DFT results

PET-OMat-S (machine-learned potential) gives MnFe₃PtCo (space group Pmm2) (remark: without LO-TO splitting) a highest phonon wavenumber at q = 0 (without LO–TO splitting) of 245 cm⁻¹. DFT-PBEsol predicts that TaNi₂P₂ (space group P3̄m1) (remark: without LO-TO splitting) has a highest phonon wavenumber at q = 0 (without LO–TO splitting) of 421 cm⁻¹. PET-MAD-S 1.6 (machine-learned potential) predicts that InGaAlSb₃ (space group I4mm) (remark: without LO-TO splitting) has a highest phonon wavenumber at q = 0 (without LO–TO splitting) of 267 cm⁻¹. DFT-PBEsol gives CrWB4 (space group P6/mmm) (remark: without LO-TO splitting) a highest phonon wavenumber at q = 0 (without LO–TO splitting) of 896 cm⁻¹. rVV10 gives C₂₆H₂₆S₂ (space group P1̄) (remark: without LO-TO splitting) a highest phonon wavenumber at q = 0 (without LO–TO splitting) of 3114 cm⁻¹. HSE06+D3(BJ) gives C6H3F5O3Se (space group P-1) (at 1.5 GPa) (remark: without LO-TO splitting) a highest phonon wavenumber at q = 0 (without LO–TO splitting) of 3420 cm⁻¹. PET-OMat-S+D3(BJ) (machine-learned potential) predicts that C₁₀F₈ (space group P2₁/c) (external pressure of 1.5 GPa) (remark: without LO-TO splitting) has a highest phonon wavenumber at q = 0 (without LO–TO splitting) of 1614 cm⁻¹. PET-OMat-S (machine-learned potential) predicts that Ti₃Ge (space group Pm3̄n) (remark: without LO-TO splitting) has a highest phonon wavenumber at q = 0 (without LO–TO splitting) of 314 cm⁻¹. PET-OMat-S (machine-learned potential) gives Cs₄Au₂BiP (space group Amm2) (remark: without LO-TO splitting) a highest phonon wavenumber at q = 0 (without LO–TO splitting) of 291 cm⁻¹. SevenNet-0 (machine-learned potential) predicts that AlSnO₃ (space group P3̄1m) (remark: without LO-TO splitting) has a highest phonon wavenumber at q = 0 (without LO–TO splitting) of 699 cm⁻¹. MACE-MPA-0 (machine-learned potential) gives Li₂CP₂ (space group I4/mmm) (remark: doubtful: it relaxed to a cell whose proportions differ from the given one's by over 8%; without LO-TO splitting) a highest phonon wavenumber at q = 0 (without LO–TO splitting) of 1135 cm⁻¹. DFT (r2SCAN) predicts that H-type La2Si2O7 (space group P-1) (+0.8% uniaxial strain along [010]) (remark: without LO-TO splitting) has a highest phonon wavenumber at q = 0 (without LO–TO splitting) of 1029 cm⁻¹. SevenNet-l3i5 (machine-learned potential) predicts that RbAlSe₂O₈ (space group P3̄m1) (remark: without LO-TO splitting) has a highest phonon wavenumber at q = 0 (without LO–TO splitting) of 960 cm⁻¹. PET-MAD-S 1.6 (machine-learned potential) predicts that La₆CuPdAl₆Si₄ (space group P6̄2m) (remark: without LO-TO splitting) has a highest phonon wavenumber at q = 0 (without LO–TO splitting) of 280 cm⁻¹. PET-MAD-S 1.6 (machine-learned potential) predicts that Sr3MoS6 (space group C2/m) (remark: without LO-TO splitting) has a highest phonon wavenumber at q = 0 (without LO–TO splitting) of 412 cm⁻¹. SevenNet-l3i5 (machine-learned potential) gives AgCuFe₂O₄ (space group P6̄m2) (remark: without LO-TO splitting) a highest phonon wavenumber at q = 0 (without LO–TO splitting) of 653 cm⁻¹. SevenNet-l3i5 (machine-learned potential) gives Ru₃Ge₄ (space group R3̄m) (remark: without LO-TO splitting) a highest phonon wavenumber at q = 0 (without LO–TO splitting) of 244 cm⁻¹. MACE-MPA-0 (machine-learned potential) predicts that Ge4Se5S (space group C2/m) (remark: doubtful: it relaxed to a cell whose proportions differ from the given one's by over 8%; without LO-TO splitting) has a highest phonon wavenumber at q = 0 (without LO–TO splitting) of 230 cm⁻¹. MACE-MPA-0 (machine-learned potential) predicts that BeCd₅S₄Te₂ (space group P3m1) (remark: without LO-TO splitting) has a highest phonon wavenumber at q = 0 (without LO–TO splitting) of 470 cm⁻¹. DFT-PBEsol gives divanadium nitride (V₂N) (space group P4₂/mnm) (remark: without LO-TO splitting) a highest phonon wavenumber at q = 0 (without LO–TO splitting) of 697 cm⁻¹. PET-OMAD-S (machine-learned potential) gives Cs₂CaPbBr₆ (space group Fm3̄m) (remark: without LO-TO splitting) a highest phonon wavenumber at q = 0 (without LO–TO splitting) of 198 cm⁻¹. MACE-MPA-0 (machine-learned potential) predicts that Sr₂RuAlO₆ (space group Fm3̄m) (remark: not the ground state; without LO-TO splitting) has a highest phonon wavenumber at q = 0 (without LO–TO splitting) of 733 cm⁻¹. MACE-MPA-0 (machine-learned potential) gives BAl₄PSb₄ (space group R3m) (remark: without LO-TO splitting) a highest phonon wavenumber at q = 0 (without LO–TO splitting) of 455 cm⁻¹. hybrid DFT (HSE06) predicts that MoAgPt (space group Cmmm) (remark: without LO-TO splitting) has a highest phonon wavenumber at q = 0 (without LO–TO splitting) of 206 cm⁻¹. DFT-PBEsol gives CsErO2 (space group R-3m) (remark: without LO-TO splitting) a highest phonon wavenumber at q = 0 (without LO–TO splitting) of 455 cm⁻¹. DFT-PBEsol gives Fe₃GaIn₂ (space group P4/mmm) (remark: without LO-TO splitting) a highest phonon wavenumber at q = 0 (without LO–TO splitting) of 246 cm⁻¹. DFT-PBEsol gives CsCdZn3As3 (space group Pmm2) (remark: without LO-TO splitting) a highest phonon wavenumber at q = 0 (without LO–TO splitting) of 211 cm⁻¹. DFT (r2SCAN) predicts that an ultrathin sheet of Pb₂SSe (remark: without LO-TO splitting) has a highest phonon wavenumber at q = 0 (without LO–TO splitting) of 252 cm⁻¹. rVV10 predicts that C7H7N5O2S (space group P-1) (remark: without LO-TO splitting) has a highest phonon wavenumber at q = 0 (without LO–TO splitting) of 3457 cm⁻¹. PET-OMAD-S (machine-learned potential) gives CuHg₂AlSe₄ (space group Cm) (remark: without LO-TO splitting) a highest phonon wavenumber at q = 0 (without LO–TO splitting) of 343 cm⁻¹. PET-OMat-S (machine-learned potential) predicts that Np₂Rh₂Sn (space group P4/mbm) (remark: without LO-TO splitting) has a highest phonon wavenumber at q = 0 (without LO–TO splitting) of 145 cm⁻¹. rev-vdW-DF2 predicts that CuScTe₂ (space group P4̄m2) (remark: without LO-TO splitting) has a highest phonon wavenumber at q = 0 (without LO–TO splitting) of 267 cm⁻¹.